Q: What does r²SCAN with a full core hole give for an O atom (neighbours Zn at 2.00 Å (which has 4 O), In at 2.15 Å (6 O), In at 2.16 Å (6 O), In at 2.20 Å (6 O)) in amorphous InGaZnO$_{4}$ (defect-free, quenched sample 2, 1 eV broadening, energy scale calibrated to ZnO's measured peak) (remark: not checked against measurements; a learned potential made the glass)?
A: The cross section at the 1st of 3 maxima in the O K-edge NEXAFS spectrum is 0.95 Mb, the O K-edge absorption cross section at the 2nd of 3 peaks is 0.79 Mb and the O K-edge XAS peak height (absolute cross section, 3rd of 3 peaks) is 0.81 Mb.